Simulation summary

tetragonal Sr2NiWO6 in I4/m, tetragonal, (100) surface, 11.2 Å thick by PBE (remark: not the ground state) => mean distance to the closest neighbouring atom 2.004 Å, film thickness (nucleus to nucleus) 11.16 Å, separation of the closest pair of atoms 1.782 Å